When gallium diffusion by exchange with a vacancy in ZrN (zirconium nitride) (Fm-3m) (N-substitutional, in a pair with V_N, rich limits at Δμi = 0 or zero vacancy formation energy, whichever is reached first, without other compounds) is calculated with PBEsol on r2SCAN geometries (remark: the same calculation in r2SCAN missed its lab check; diffusion in real samples may be far faster), the activation energy of diffusion with equilibrium vacancies (Zr-rich) is 3.03 eV and the activation energy of diffusion with equilibrium vacancies (N-rich) is 6.00 eV. We ran rev-vdW-DF2 on an ordered monolayer of the phosphonic acid C12H24F3O3P (R-PO(OH)2 → RPO3H* + H*, R = 12,12,12-trifluorododecyl, H* on a surface anion) on adsorbate-free AlN(10-10) (molecules packed at 3.24 per nm², 1 to a cell) (remark: protons moved, so the layer isn't quite the equation's product) and found that its number of gauche bonds in the tails is 0 per cell, its mean number of bonds to the surface is 2 per molecule and its mean bond length from the molecule's O to the surface's Al is 1.75 Å. When the reaction In(CH3COO)3* → In vacancy + In(CH3COO)3(g) at a top In atom (originally bonded to 3 O and 3 F) on fluorinated (111) surface of cubic bixbyite In2O3, 3.4 F atoms/nm² (1.78 nm² supercell) is calculated with RPBE//r2SCAN+rVV10 (remark: not checked against measurements; a state may be metastable), the desorption energy of the etch product is 1.33 eV. When Mg on Ga's site next to P on N's site in wurtzite GaN (P63mc) (in its lowest form at each charge) is calculated with r2SCAN (remark: the pair may not be bound; not checked against measurements), the transition level above valence band (0/-1) is 0.66 eV, the pressure coefficient of the transition level's height above the valence band (0/-1) is 3 meV/GPa and the pressure coefficient of the transition level's depth below the conduction band (0/-1) is 33 meV/GPa. When one impact of a neutral 25 eV Ne atom on Cl-terminated Si(100)-(2×1) (one Cl per dimer atom) (normal incidence, b = 1.91 Å and 0.14 Å to Si atoms at 1.2 Å and 2.5 Å below the top respectively, Ts = 0 K, depth counted from the highest atom of the host, positive below) is calculated with r2SCAN molecular dynamics (remark: one trajectory, not a mean), the kinetic energy of the projectile (at 26.2 fs) is 23.49 eV, the kinetic energy of the projectile (at 30.7 fs) is 19.44 eV, the kinetic energy of the projectile (at 37.3 fs) is 3.76 eV, the kinetic energy of the projectile (at 61.6 fs) is 1.04 eV, the kinetic energy of the projectile (at 120.2 fs) is 0.76 eV and the kinetic energy of the projectile (at 225.2 fs) is 0.24 eV. When the bond scission of adsorbed CHCCHCCHO that gives CHCCHCCH* and O* on rhodium (100) is calculated with harmonic transition-state theory on rev-vdW-DF2 (remark: this method missed its lab check on barriers), the log10 of the forward rate constant in s⁻¹ (200 °C) is 1.8, the log10 of the forward rate constant in s⁻¹ (300 °C) is 3.8, the log10 of the forward rate constant in s⁻¹ (400 °C) is 5.2 and the log10 of the backward rate constant in s⁻¹ (300 °C, per site at unit coverages) is 4.6. We ran ωB97M-V//ωB97X-D3(BJ) on the gas-phase dissociation NbCl5(NMe3)⁺ (in loosely held pieces) → NbCl4(NMe3) + Cl⁺ (remark: not checked against measurements) and found that its dissociation energy at 0 K is 7.27 eV. We ran r2SCAN with half a core hole on an O atom (neighbours Ga at 1.85 Å (which has 4 O), Zn at 1.99 Å (4 O), Zn at 2.05 Å (4 O), Zn at 2.06 Å (4 O)) in amorphous indium gallium zinc oxide with an atomic ratio of In:Ga:Zn = 2:1:3 (no defects, quench #3, broadening = 1 eV, energy calibrated to expt. ZnO peak) (remark: such values missed their lab check; a learned potential made the glass) and found that its onset of the O K-edge absorption (where the cross-section reaches 0.25 Mb) is 532.74 eV, its centroid of the O K-edge absorption (over 528 to 548 eV) is 538.73 eV, its peak energy of the O K-edge absorption (1st of 3 peaks) is 535.6 eV, its peak energy of the O K-edge absorption (2nd of 3 peaks) is 537.4 eV and its peak energy of the O K-edge absorption (3rd of 3 peaks) is 544.1 eV. When the La_Hf substitution in amorphous HfO2 and amorphous SiO2 stacked between TiN(001) electrodes with 1.7 more O atoms per nm² (8.7 Å from the electrode's outer plane at interface 1 (with the amorphous HfO2) and 3.5 Å from the boundary between the oxides, in the amorphous HfO2, at a site bonded to 7 O, 8.6×10¹³ per cm²) is calculated with r2SCAN (remark: one site in one model; includes a wider rearrangement of the stack; a lone defect's would differ; not checked against measurements), the formation energy at the electrode's Fermi level (against double hcp La and hcp Hf) is -0.25 eV. We ran PBEsol on HSE06 geometries on the hydrogen-carbon pair (H_i–C_Ge) in diamond-cubic germanium (Fd-3m) (at the measured lattice, charge 0, spin 1/2, about C3v symmetry, nucleus: Ge with 4 Ge at 2.44 to 2.45 Å, 5.98 Å from the atom with the most spin, mean of 3 alike) and found that its net spin on the atom (in its Voronoi cell) is 0.022 electrons. When N on O's site with added H near the interface of amorphous HfO2 on amorphous In3GaZn2O8 (2.6 Å into the amorphous In3GaZn2O8 from interface 1) is calculated with HSE06 (remark: one site in one model; not checked against measurements), the binding energy (positive if bound) relative to interstitial H 6.3 Å into the amorphous In3GaZn2O8 (Fermi level at the CBM of amorphous In3GaZn2O8) is 0.68 eV. When a free-standing 0.69 nm thick (111) film of AuAl2 (purple plague) (Fm-3m) (6-atomic-layer slab, Al-terminated on both sides, unrelaxed spacing of 0.87 Å to the subsurface Au layer, T = 300 K, transport along [10-1], projected onto atomic spheres) is calculated with r2SCAN, the share of the ballistic conductance (layer 1 from the top, Al) is 11.9 %, the share of the ballistic conductance (layer 2 from the top, Au) is 29.3 % and the share of the ballistic conductance (layer 3 from the top, Al) is 8.8 %. When a surface Ru atom (bonded to 4 H and 9 Ru, and to Al of the adsorbate; 0.2 Å above the adsorbate-free surface's top heavy atom; one of 2 alike) beside intact adsorbed AlH3(NMe3) on H/Ru(0001) (1 ML, fcc hollow) (areal coverage of 0.99 per square nanometer) is calculated with PBEsol ΔSCF on r2SCAN+rVV10 geometries (remark: its lab check passed, but had no case like this), the core-level Ru 3d5/2 binding energy (from the Fermi level, calibrated to one measured line) is 279.91 eV and the core-level Ru 3d5/2 binding-energy shift (relative to the substrate's own line) is -0.08 eV. When the zirconium-hafnium pair (Zr_Al–Hf_Al) in corundum (alumina) (charge -2, atom: Zr with 6 O at 2.13 to 2.26 Å, 1 Hf at 2.52 Å and 1 Al at 2.70 Å, part of the defect) is calculated with PBEsol ΔSCF on r2SCAN geometries (remark: such values missed their lab check, which had only other elements), the core-level Zr 3d binding-energy shift (relative to Zr on Al's site at charge +1) is -6.01 eV. When H3PO4-mediated Si–N bond cleavage in the SiF3-N(SiH3)2 cluster model of SiN_x in water (associative pathway, 4 additional explicit waters, etchant concentration 1 mol/L) is calculated with ωB97M-V/SMD//B3LYP-D4 (remark: this method missed its lab check), the electronic energy of the product complex relative to the separated reactants is -78.7 kJ/mol. We ran r2SCAN+rVV10 on a free-standing Hf0.5Zr0.5O2 slab (parent phase: tetragonal P42/nmc, orientation: (110), cation layers: 12) (indexed with a = 3.6 Å, b = 3.6 Å, c = 5.2 Å, alternating Hf/Zr layers, no adsorbates) (remark: not checked against measurements; it may have no barrier to the lower form; only metastable) and found that its mean bond length of O bound to 2 cations (at the surface) is 2.03 Å, its mean Bader charge of O bound to 2 cations (at the surface) is -1.27 e, its mean bond length of O bound to 3 cations (at the surface) is 2.07 Å, its mean Bader charge of O bound to 3 cations (at the surface) is -1.30 e, its mean bond length of O bound to 4 cations (at the surface) is 2.24 Å and its mean Bader charge of O bound to 4 cations (at the surface) is -1.36 e.